DFT results

WC predicts that K2LaRuO6 (space group Fm-3m) has a calculated band gap of 0.00 eV.
DFT (r2SCAN) predicts that Rh₄InAl₃ (space group P4/mmm) (-2% biaxial strain in the (001) plane) has a cell volume per atom of 14.0 A^3/atom.